YCrO3 (space group R-3c) by PBE → formation energy -2.77 eV/atom